DFT results

Ag2Na2OTe (Cmm2), (100) surface, 12.2 Å film
functional: DFT (PBE)
surface energy: 0.2 J/m²